Cd2HgS3 (space group Cmc21) by DFT-PBEsol => atomic volume 25.0 A^3/atom
CsFSrTe (space group P4/nmm) by SCAN0 => atomic volume 31.4 A^3/atom